Crystal  Symmetry  Theory  Result
Bi4Ti3O12  Cc  r²SCAN  elastic constant C11 117 GPa; elastic constant C12 72.4 GPa; elastic constant C13 50.7 GPa; elastic constant C22 206 GPa; elastic constant C23 16.7 GPa; elastic constant C33 156 GPa
Cs2AgSc3F12  R-3m  r²SCAN  volume per atom 18.0 Å³ per atom
Ba3AcMn2O8  Amm2  r²SCAN+U  absolute value of the spin moment μ_S at the Mn site (SOC included) 3.13 Bohr magnetons; total spin magnetic moment with spin-orbit coupling 7.00 μB per formula unit
Cu2CdO4  I41/a  r²SCAN  CBM effective mass 2.00 m_e
La3Ir2Ga3  Cmcm  r²SCAN  average Bader charge of La 1.38 e; average Bader charge of Ir -1.64 e; average Bader charge of Ga -0.29 e
Ba2Ca2SbAsO  I4mm  r²SCAN+rVV10  magnitude of C_Q(Sb) 33.6 MHz; highest NQR transition frequency for Sb 10.1 MHz; electric field gradient (EFG) V_zz at arsenic nuclei 0.65 ×10²¹ V/m²; quadrupole asymmetry parameter for arsenic 0.00; magnitude of C_Q(As) 4.87 MHz; highest NQR transition frequency for As 2.44 MHz
Zr2InGa  P4/mmm  r²SCAN  elastic constant C11 182 GPa; elastic constant C12 66.0 GPa; elastic constant C13 71.8 GPa; elastic constant C33 173 GPa; elastic constant C44 82.5 GPa; elastic constant C66 25.8 GPa
C15 NaPt2  Fd-3m  r²SCAN  volume-normalized absorption cross section of a small nanosphere in water (400–700 nm) 16 μm²/μm³; volume-normalized absorption cross section of a small nanosphere in water (700–1350 nm) 3.6 μm²/μm³